First-principles data

rhombohedral Ga2AlInO6 (space group R3, no. 146)
functional: DFT (PBEsol)
remark: doubtful: it includes the strain energy of another functional's geometry
energy of mixing from GaAlO3 and GaInO3 in the R-3 structure: 24.33 meV/atom

Pd2GeSi (space group Pmma), (100) surface, 7.3 Å film
functional: DFT (PBEsol)
density of states within about 0.2 eV of the Fermi level: 0.364 states/eV per atom

orthorhombic Nb2AsP(0 1 0) (space group Imm2, no. 44), film thickness 6.9 Å
functional: DFT-LDA
density of states within about 0.2 eV of the Fermi level: 0.614 states/eV per atom

Sn2SSe (space group Pmc21), sheet, 1 layer
functional: HSE06@PBE
ionization potential: 4.75 eV